{"compound": "O6 Pt1 Sr3 Zn1", "space_group": "R-3c, #167", "system": "Sb_Pt defect, substituted fraction x = 1/4", "method": "r2SCAN", "remark": "doubtful", "energy of substitution [eV]": -0.63}
{"compound": "ThSi2-type yttrium disilicide", "system": "Ta_Y defect, substituted fraction x = 1/10", "method": "r2SCAN", "energy of substitution [eV]": 3.16}
{"compound": "SnTeS4", "space_group": "Pmn21", "system": "Bi substituting for Te, 1 in 4", "method": "SCAN+rVV10", "energy of substitution [eV]": -0.02}
{"compound": "orthorhombic palladium diselenide", "space_group": "Pbca, #61", "system": "Zr_Pd defect, substituted fraction x = 1/8", "method": "r²SCAN+SOC", "remark": "doubtful: it includes the strain energy of another functional's geometry", "energy of substitution [eV]": -1.84}
{"compound": "La1 Pd9 Y2", "space_group": "P4/mmm, #123", "system": "Ni_Pd defect (site 2 of 4), substituted fraction x = 1/18", "method": "MACE-MPA-0 (machine-learned potential)", "energy of substitution [eV]": 0.97}
{"compound": "ordered NbAs0.5P0.5", "space_group": "C2, #5", "system": "Zr_Nb defect (site 3 of 5), substituted fraction x = 1/16", "method": "vdW-DF", "remark": "doubtful: it includes the strain energy of another functional's geometry", "energy of substitution [eV]": -0.51}
{"compound": "Hf1 Mn2 O8 W1", "space_group": "Cmmm, #65", "system": "N_O defect (next to 2 Mn and 1 W), substituted fraction x = 1/16", "method": "r2SCAN", "remark": "not the ground state; doubtful: it includes the strain energy of another functional's geometry", "energy of substitution [eV]": 3.81}
{"compound": "Cs2LiAlCl6", "space_group": "Fm-3m", "system": "Pb substituting for Al, 1 in 4", "method": "LDA", "remark": "doubtful: it includes the strain energy of another functional's geometry", "energy of substitution [eV]": 3.42}
{"compound": "Co1 Cu1 Ni6", "space_group": "P4/mmm, #123", "system": "Ag_Ni defect (next to 4 Co and 8 Ni), substituted fraction x = 1/24", "method": "r²SCAN+rVV10", "energy of substitution [eV]": 1.48}
{"compound": "As7 Re3", "space_group": "Im-3m, #229", "system": "Sb_As defect (next to 1 As and 3 Re), substituted fraction x = 1/28", "method": "revTPSS", "remark": "doubtful: it includes the strain energy of another functional's geometry", "energy of substitution [eV]": 0.42}
{"compound": "hexagonal magnesium boron nitride", "system": "Au_B defect, substituted fraction x = 1/6", "method": "optB88-vdW", "remark": "doubtful: it includes the strain energy of another functional's geometry", "energy of substitution [eV]": 5.20}
{"compound": "ditantalum silicide", "space_group": "I4/mcm, #140", "system": "Rh_Si defect, substituted fraction x = 1/8", "method": "HSE06", "energy of substitution [eV]": 0.48}
{"compound": "ordered WGe0.5Si1.5", "space_group": "P2_1/m, #11", "system": "As_Ge defect, substituted fraction x = 1/4", "method": "optB88-vdW", "remark": "doubtful: it includes the strain energy of another functional's geometry", "energy of substitution [eV]": 0.59}
{"compound": "Ca2MgSi2O7", "space_group": "P-421m", "system": "Cu substituting for Mg, 1 in 4", "method": "PBEsol", "energy of substitution [eV]": 4.98}
{"compound": "Al4 As1 Ga2 Sb5", "space_group": "Pmm2, #25", "system": "Ge_Ga defect, substituted fraction x = 1/8", "method": "r2SCAN", "remark": "doubtful", "energy of substitution [eV]": 1.33}
{"compound": "1T-vanadium diselenide", "system": "Br_Se defect, substituted fraction x = 1/18", "method": "PET-OMat-S (machine-learned potential)", "remark": "doubtful: it includes the strain energy of another functional's geometry", "energy of substitution [eV]": -0.59}